| Crystal | Space group | System | Method | Remark | Result |
|---|---|---|---|---|---|
| Al(CH3CH(CH2)CH3)Cl surface species on RuAl(110) whose outermost layer consists of Al and Ru atoms | - | - | rev-vdW-DF2 | - | net atoms-in-molecules (AIM) charge of the adsorbate 0.48 e; change in work function due to adsorption of one adsorbate per 1.01 nm² -0.35 eV; largest harmonic frequency of the adsorbed species 3003 1/cm |
| amorphous InGaO_x (In/Ga = 1/2) | - | O atom (bonded to 3 Ga at 1.82 to 2.01 Å), defect-free quenched configuration #5 | LAK on r2SCAN geometries | such values missed their lab check; a learned potential made the glass | nuclear quadrupole coupling constant C_Q of ¹⁷O 4.20 MHz |
| hydroxyl-covered monoclinic HfO2(001) with a bridging OH density of 7.6 × 10¹⁴ cm⁻² | - | As atom (bonded to 3 H, and to Hf of the surface) of intact adsorbed AsH3, surface coverage 0.95 nm⁻² | r2SCAN+rVV10 | - | length of the As–H bond 1.51 Å; length of the As-Hf bond to the substrate 3.06 Å; vertical position with respect to the top non-H surface atom prior to adsorption 1.6 Å |
| initially clean (1-102) facet of α-phase Al2O3 with HBr adsorbed to a surface density of 0.8 × 10¹⁴ molecules/cm² | - | reaction HBr(g) → HBr(surface, split or whole), surface unit cell of 1.22 nm² | HSE06//r2SCAN+rVV10 | not checked against measurements | avg. reaction energy, zero to current coverage -1.76 eV |
| fluorine-terminated bixbyite-type In2O3(111) with a F surface density of 3.4 nm⁻² | - | ligand transfer F* + SiCl3(CH3) → Cl* + SiFCl2(CH3), which hands Cl to a top In atom (originally bonded to 3 O and 3 F), surface unit cell of 1.78 nm² | RPBE//r2SCAN+rVV10 | not checked against measurements; the reagent may bind far more strongly at the surface's O | adsorption energy before reaction (negative if bound) 0.36 eV |
| OH⁻-mediated Ge–Si bond scission in the SiGe model cluster Ge(SiH3)(OH)F-SiH3 in water | - | 3 extra explicit H2O, [etchant] = 1 M, associative pathway | ωB97M-V/SMD//B3LYP-D4 | this method missed its lab check | G_rel of the product complex (25 °C, reference: infinitely separated reactants) -53.7 kJ mol⁻¹ |
| bare Co(0001) | - | ordered monolayer of the amine C10H6F17N (R-NH2 → RNH2*, R = 1H,1H,2H,2H-perfluorodecyl), 2.72 molecules per nm², 1 per cell | optB88-vdW on rev-vdW-DF2 geometries | this kind of calculation missed its lab check; such changes were mostly too negative; noisy by about 0.05 eV | work function shift ΔΦ on coating -1.11 eV |
| HfSiO4 (hafnium silicate) | I41/amd | Sn substituting for Hf, net magnetization 1 μB (q = -1), 0 μB (q = -2) | r²SCAN | one charge is never the lowest (negative U) | mass-weighted structural difference ΔQ = (Σ mi ΔR_i²)^½ between charge states -1 and -2 2.06 amu^½ Å; largest single-atom relaxation between charge states -1 and -2 0.12 Å |
| interstitial chlorine in a stack of amorphous Al2O3 sandwiched between Ru(0001) electrodes | - | separation of 2.0 Å from the electrode's top atomic plane facing interface 1, areal concentration 10.5×10¹³ cm⁻² | GGA-PBEsol | one site in one model | electrons donated by the defect to the electrode (Bader) -0.42; chlorine Bader charge -0.46 e |
| uncovered Ag(111) surface | - | reaction N2H4 → NHNH2* + H* (dissociative adsorption), surface cell area 1.15 nm² | rev-vdW-DF2//r2SCAN+rVV10 | not checked against measurements | adsorption energy before reaction (negative if bound) -0.58 eV; E(product) − E(separated reactants) 0.83 eV; reaction energy at the most stable site found, from separated reactants to product 0.46 eV |
| bare Cu(110) | - | band of the rock of CH3 bonded to N (the 3rd highest in wavenumber of 4 such; one mode per cell) at the reacting site after the step SiMe3(NMe2) → SiMe3* + NMe2*, 1.1 nm² cell | r2SCAN+rVV10 | such values missed their lab check in r2SCAN+rVV10; the product may have lower forms | band position (harmonic approximation) 1095 1/cm; harmonic wavenumber with deuterium substituted for hydrogen 835 1/cm |
| Ru | P63/mmc | Si-Si pair (Si on Ru's site), 96-site supercell, 4.69 Å apart, on lattice sites 4.69 Å apart, sharing 2 host neighbours | RPBE on rescaled r2SCAN geometries | the same calculation in r2SCAN missed its lab check on indium's pairs in Cu and Ag; the interaction reaches far, so further shells and periodic images may matter | Eb (positive if bound) 0.045 eV |